Computed values

RPBE//r²SCAN+rVV10 predicts that the reaction 1/2 O2(g) → O(surface) on Ge(111) surface with each top-layer Ge bonded to one Cl, after 21.7 O/nm² are adsorbed (in-plane supercell area: 1.25 nm2) (remark: r2SCAN+rVV10 missed its lab check on metals; a rebuilt layer, which a real surface needn't reach) has a mean reaction energy (from zero up to this coverage) of -2.05 eV and a mean reaction energy (from 14.4 per nm² up to this coverage) of -2.28 eV. HSE06//r²SCAN+rVV10 gives the reaction O(surface) + 1/2 S2(g) → S(surface) + 1/2 O2(g) on initially bare bixbyite Y₂O₃(111) after replacing 3.1 O per nm² with S (in-plane supercell area: 1.94 nm2) (remark: not checked against measurements) a mean reaction energy (from zero up to this coverage) of 1.52 eV. rev-vdW-DF2//r²SCAN+rVV10 predicts that the reaction HBr(g) → Br(surface) + 1/2 H2(g) on initially bare Si(111), with adatoms and rest atoms (2×2), after adsorbing 2.6 Br per nm² (1.53 nm² cell) (remark: r2SCAN+rVV10 missed its lab check on metals) has a mean reaction energy (from zero up to this coverage) of -1.78 eV. rev-vdW-DF2//r²SCAN+rVV10 gives the reaction 1/2 H2(g) → H(surface) on H/Mo(100) with 5.1 H atoms nm⁻² adsorbed on the originally clean surface (in-plane supercell area: 0.79 nm2) (remark: r2SCAN+rVV10 missed its lab check; a rebuilt layer, which a real surface needn't reach; r2SCAN+rVV10's magnetism here may be an artefact) a mean reaction energy (from zero up to this coverage) of -0.66 eV and a mean reaction energy (from 2.5 per nm² up to this coverage) of -0.58 eV. rev-vdW-DF2//r²SCAN+rVV10 gives the reaction H2O(g) → O(surface) + H2(g) on diamond(100)-(2×1), with one H on each dimer atom, after adsorbing 1.0 O per nm² (1.01 nm² cell) (remark: r2SCAN+rVV10 missed its lab check on metals; a rebuilt layer, which a real surface needn't reach) a mean reaction energy (from zero up to this coverage) of 0.74 eV. rev-vdW-DF2//r²SCAN+rVV10 predicts that the reaction HF(g) → HF(surface, split or whole) on GaN(0001), with OH on three in four of the top Ga atoms and H2O on the rest, after adsorbing 3.8 HF per nm² (1.05 nm² cell) (remark: not checked against measurements; a rebuilt layer, which a real surface needn't reach; the polar slab has an unscreened field; the starting surface has a lower form) has a mean reaction energy (from zero up to this coverage) of -1.31 eV and a mean reaction energy (from 1.9 per nm² up to this coverage) of -1.21 eV. r²SCAN+rVV10 gives the reaction NH3(g) → N(surface) + 3/2 H2(g) on N/InP(110) with 2.7 N atoms nm⁻² adsorbed on the originally clean surface (in-plane supercell area: 1.47 nm2) (remark: this method missed its lab check on metals; a rebuilt layer, which a real surface needn't reach) a mean reaction energy (from zero up to this coverage) of 1.06 eV.